First-principles data

Ga vacancy with 2 added H near the amorphous HfO2/amorphous InGa3Zn2O8 interface, a-InGa3Zn2O8 side of interface 1, d = 3.0 Å by HSE06 hybrid DFT (remark: one site in one model; the defect moves or rebonds away from this site; includes a wider rearrangement of the stack; the passivant doesn't stay bonded at the defect; an unsure charge correction; not checked against measurements) -> BE (positive if bound) vs. 2 separate interstitial H 4.9 Å into a-InGa3Zn2O8, EF set at the a-InGa3Zn2O8 VBM -1.92 eV